compound	space group	system	functional	calculated electronic band gap [eV]
PtAu2	P-3m1	-	vdW-DF2	0.0
Ba6AlIn3O12	Amm2	-	LDA	0.9
Rb2TeO2F4	-	(110)-cut slab, ~10 Å thick ({10-10} of the parent hexagonal lattice), outermost Rb replaced by Cs	HSE06	5.0
BaAgBiTe3	P2_1/m	-	r2SCAN+rVV10	1.0
MgSc3Ir2	P4/mmm	-	PBEsol	0.0
Ba3La6CoCu2	P-31m	-	r2SCAN	0.0
CaMgNi3O8	Cm	-	vdW-DF-cx	0.6
SbVO4	Cmc21	-	MS0	1.3
V4N3	-	(100) film, about 8 Å thick	HISS	0.0
BaCoAuP	P4/nmm	-	r2SCAN	0.0
B2NP	P-4m2	-	HSE06	2.1
MnGaGe	I4/mmm	(001) surface, 11.5 Å film	HSE12s	0.0
Mg4SnSe5	Imm2	-	HSE06	1.8
Mg2Cd4Se3S2Te	Cm	-	HSEsol	1.7
Pb4CdS2Te3	Cm	-	B1WC	1.0
Pd2CuSn	Pmmm	-	HSEsol+SOC	0.0